## SiO2 (amorphous, Si:OH = 6:1, model formula Si36O75H6), reaction Si-OH + NH3 → Si-NH2 + H2O of one molecule with one Si-OH bond, scission of one typical 1.61 Å bond, first shell of attacked Si: 4 O, of departing O: 1 H + 1 Si, O-centered angle involving this bond 125°
r2SCAN+rVV10 results
remark: the glass is a bond-switching model
calculated E_g (Γ point, unreacted cell without the molecule): 6.21 eV
calculated Γ–Γ gap of the periodic cell at the reactant-complex geometry: 5.69 eV
calculated gamma-point energy gap of the simulation cell at the TS geometry: 5.07 eV
calculated zone-center band gap of the reacted supercell: 4.89 eV

## clean TiN(100), reaction [C2H5O]* + MoO2Cl2 → Cl* + [C2H5O]MoO2Cl at a full inhibitor layer of ethanol (bound by EtOH → C2H5O* + ½ H2; 6.7 per nm²), in-plane cell area 1.78 nm²
r2SCAN+rVV10 results
Mo–O distance between the reacting atoms in the transition state: 3.02 angstrom
Cl–Ti distance between the reacting atoms in the transition state: 2.59 angstrom
Mo–Cl distance between the reacting atoms in the transition state: 2.46 angstrom

## AlAs, Co at an interstitial site
G0W0 from r2SCAN + r2SCAN relaxation energies results
remark: a lower state may be missing; less sure for a partly filled d or f shell; a charge may not be stable; not converged with the cell's size; not checked against measurements
(0/-1) thermodynamic transition level above the valence band edge: 2.20 eV

## atomic Cl adsorbed on Si(111), with one CH3 on each top Si atom, adsorbate density 0.87 nm^-2
r2SCAN+rVV10 results
remark: the gap nearly closes, so it's sensitive to the cell and method
slab deformation energy: 0.04 eV
interaction energy (E_int) of the distorted fragments, adsorbate and surface: -1.09 eV
adsorption energy contribution from nonlocal vdW correlation: -0.07 eV
ZPE change on adsorption: 0.01 eV